Computed values

crystal  space group  theory  calculated band gap [eV]
monoclinic K15In7Ir8O30  C2/m, #12  HSE06  2.84
Ge2S3F  R3  HSE06  0.71